Calculated properties

## δ-TaN (space group Fm-3m)
DFT-r2SCAN results
energy of formation: -0.96 eV per atom
expt.: TaN (phase not stated): formation enthalpy -58.2 kcal/mol, or -1.26 eV/atom (298 K)